DFT results

r2SCAN+SOC run on W4Ta (R-3m, #166), +2% biaxial strain in the (11-20) plane finished: V/N = 16.6 Å^3/atom
LDA run on CuAuCa2P2 (P-6m2, #187), +1% biaxial strain in the (10-10) plane finished: D(E) averaged from about 0.2 eV below to about 0.2 eV above EF = 0.221 states/eV per atom
RPA@PBEsol run on Co4NiTi (F-43m, #216) (remark: doubtful: it includes the strain energy of another functional's geometry) finished: formation energy per atom = -0.07 eV atom⁻¹
PET-OMat-S (machine-learned potential) run on ZnCuNiSr (R3m, #160) (remark: without LO-TO splitting) finished: highest-frequency Γ mode without LO–TO splitting = 236 cm^-1
HSE06 run on SnSc2Mg (P4/mmm, #123) (remark: without LO-TO splitting) finished: highest-frequency Γ mode without LO–TO splitting = 280 cm^-1
r2SCAN run on fct iron platinum, on the lattice of RuPt (remark: without LO-TO splitting) finished: highest-frequency Γ mode without LO–TO splitting = 211 cm^-1
r2SCAN run on Cu2HgSiSTeSe2 (Cm) finished: harmonic average of the effective mass of holes over crystal directions = 0.158 mₑ, Γ-point frequency of the computational cell's topmost phonon branch = 454.7 cm^-1, mixing energy relative to Cu2HgSiSSe3 and Cu2HgSiSTe3 in the Cm structure = 6.056 meV per atom
PET-OMat-S (machine-learned potential) run on Sr2BaS3 (Immm, #71) finished: V/N = 29.8 Å^3/atom
r2SCAN run on AlIrS (Pmn2_1, #31) finished: V/N = 16.3 Å^3/atom
PET-OMAD-S (machine-learned potential) run on Zr2NbIr (Ama2) finished: bulk elastic modulus = 155 GPa
r2SCAN run on ordered MgS0.8Se0.2 (R3m, #160) finished: lowest zone-center optical phonon frequency (negative if imaginary) = 45.22 cm^-1
r2SCAN run on ZnAuCa4 (P4/mmm, #123) finished: D(E) averaged from about 0.2 eV below to about 0.2 eV above EF = 0.834 states/eV per atom, directionally averaged bare plasma frequency = 4.343 eV, Drude ħω_p (ab-plane component) = 4.279 eV, c-axis Drude plasma frequency = 4.466 eV, directionally averaged resistivity–mean free path product = 15.76 10⁻¹⁶ Ω m², resistivity–mean free path product in the basal plane = 15.73 10⁻¹⁶ Ω m²
SevenNet-l3i5 (machine-learned potential) run on GaAlNSb (P3m1) finished: V/N = 17.8 Å^3/atom
GFN1-xTB (tight binding) run on ordered AlAs0.75Sb0.25 (P3m1, #156) (remark: without LO-TO splitting) finished: highest-frequency Γ mode without LO–TO splitting = 404 cm^-1
PET-OMat-S (machine-learned potential) run on GaO (Immm), +3% biaxial strain in the (001) plane finished: V/N = 14.7 Å^3/atom
PBEsol run on Ag4MgCaSe8 (I-4, #82) (remark: doubtful: the average over energy may be far from the value at the Fermi level itself, and can even change the other way) finished: D(E) averaged from about 0.4 eV below to about 0.4 eV above EF = 0.303 states/eV per atom